Calculated properties

cubic LiNbFeGe [F-43m, no. 216] by r²SCAN shifted to the HSE06 gap → long-wavelength limit of the optical refractive index n_∞ 4.63, optical permittivity ε_opt 21.4, n(589 nm) 6.98, direct absorption onset at α = 1 μm⁻¹ 2.08 eV, theoretical absorption onset energy minus bandgap 0.83 eV, direct absorption onset at α = 10 μm⁻¹ 2.21 eV